At the PET-MAD-S 1.6 (machine-learned potential) level, tetragonal Cs$_2$TaCl$_4$I$_2$ [#139] shows a softest optical mode frequency at q = 0 (negative if unstable) of 21.72 cm^-1. At the DFT (PBEsol) level, cubic MgLaYAl [#215] shows a K$_0$ of 48 GPa.